Calculated properties

With r2SCAN, we obtain for the ThRu2(110) surface (space group Fd-3m) a surface energy of 1.8 J m-2. Calculations on CsK2AlO3 (space group C2/m) with r2SCAN yield a net magnetic moment μ of 0.0 μB/atom. Calculations on the Sc5MgCo4(001) surface (space group P4/mmm) with r2SCAN yield a surface energy of 0.9 J m-2. With r2SCAN, we obtain for the Sc3Cu2Ga(01-14) surface (space group P-3m1) a work function Φ of 3.8 eV. Calculations on spinel Cu2GeO4 with r2SCAN yield a volume per atom of 11 Å³/atom. Calculations on Ga2Si2O7 (space group C2/c) with DD-r2SCANH with spin-orbit coupling yield a theoretical bandgap of 8.0 eV. Calculations on Co3Ga2Ge (space group Cmmm) with r2SCAN+DMFT at 600 K with a fixed double counting, paramagnetic yield a gap in the paramagnetic DMFT spectral function of 0.0 eV, a DMFT instantaneous local magnetic moment of 1.377 Bohr magnetons and a long-lived local magnetic moment (DMFT) of 0.31 Bohr magnetons. Calculations on Mg4Rh3Au (space group I4/mmm) with r2SCAN yield a net magnetic moment μ of 0.0 μB/atom. Calculations on the FeIr5(111) surface (space group Cmmm) with r2SCAN+rVV10 yield a surface energy of 3.2 J m-2. With r2SCAN, we obtain for La3Zn2Ge2 (space group Immm) a volume per atom of 26 Å³/atom. With r2SCAN, we obtain for the In2Ti2O7(20-1) surface (space group C2/m) a surface energy of 1.1 J m-2. Calculations on Mn8Al (space group Fmmm) with r2SCAN yield a volume per atom of 14 Å³/atom.